Computed values

Within r2SCAN, Sr2Mg12Au7 in #174 is found to have a mean atoms-in-molecules (AIM) basin volume for Sr of 20.3 Å^3, a mean atoms-in-molecules (AIM) basin volume for Mg of 7.5 Å^3 and a mean atoms-in-molecules (AIM) basin volume for Au of 46.2 Å^3.